## amorphous InGaZnO4 cooled from the melt at 3 K/ps, H atom (of a hydroxyl; nearest O at 1.001 and 1.63 Å; its O has Ga at 1.84 Å (which has 4 O), Zn at 2.00 Å (5 O)) at interstitial H (charge -1; as a hydroxyl; nearest metals Ga at 2.2 Å, In at 2.5 Å, Zn at 2.6 Å, Ga at 2.7 Å and Ga at 2.8 Å)
LAK on r²SCAN geometries results
remark: such values missed their lab check, which had only other elements; a learned potential made the glass; it may ionize in a larger cell; metals trap two of the electrons, and in HSE06 such forms are almost never as stable as charge +1; includes a lasting rearrangement of the glass
NQCC C_Q for ²H: 0.183 MHz
η (EFG): 0.16